First-principles data

crystal, space group, system, functional, typical Ag–Ag NN distance [angstrom], typical dNN(Ag→Cu) [angstrom], typical Cu–Cu NN distance [angstrom]
Cu (copper), No. 225, "silver atoms randomly occupying copper lattice sites, c = 12.0/100 per lattice site", GGA-PBEsol, 2.69, 2.56, 2.48